r2SCAN+rVV10 predicts that the (0001) ZrGeO3 surface in R-3 has an ionization potential (IP) of 5.87 eV. r2SCAN+rVV10 gives the (102) Ag2ZnSiTe4 surface in I-42m an ionization potential (IP) of 5.30 eV. DFT-r2SCAN gives the (001) K2Mg3SiP4 surface in Ibam an ionization potential (IP) of 2.50 eV. DFT-r2SCAN predicts that the (110) Cs10AsNS8Cl4 surface in Imm2 has an ionization potential (IP) of 3.91 eV. DFT-r2SCAN predicts that the (010) BaSrLa4O8 surface in Pmc21 has an ionization potential (IP) of 4.91 eV. DFT-r2SCAN predicts that the (11-20) CdInPSe surface in R3m has an ionization potential (IP) of 5.69 eV. DFT-r2SCAN gives the (110) Ti2GeO6 surface in P42/mnm an ionization potential (IP) of 7.90 eV. r2SCAN+rVV10 predicts that the (112) ordered Mg0.5Cd0.5Te surface in P-4m2 has an ionization potential (IP) of 5.84 eV.